First-principles data

Formula  Case  Method  Remark  Lower limit of log10 of the uptake rate on TiN(100) over that on SiO₂ at 150 °C  Lower limit of log10 of the uptake rate on TiN(100) over that on SiO₂ at 250 °C  Lower limit of log10 of the uptake rate on TiN(100) over that on SiO₂ at 350 °C  Upper estimate of the log10 relative uptake rate, TiN (100) versus SiO₂, at 150 °C  Upper estimate of the log10 relative uptake rate, TiN (100) versus SiO₂, at 250 °C  Upper estimate of the log10 relative uptake rate, TiN (100) versus SiO₂, at 350 °C
bare TiN(100) versus amorphous SiO2 with 4.1 OH per nm²  initial uptake of (2,4-dimethylpentadienyl)(ethylcyclopentadienyl)ruthenium after the inhibitor trimethoxy(propyl)silane (100 Pa; a full layer wherever it stays), precursor at 10 Pa  transition-state theory on rev-vdW-DF2//r2SCAN+rVV10 (no better than guessing on published processes)  this method missed its lab check on sticking probabilities; first steps on ideal surfaces, not a film's selectivity; one patch of a glass that a learned potential made; the limits are for a further step that takes 1 s or no time; the slab has a lower form; this approach missed its lab check on selectivity; uptake on SiO2 is rough; uptake on TiN(100) may be too high  -10.3  -2.9  -4.1  2.4  1.2  0.0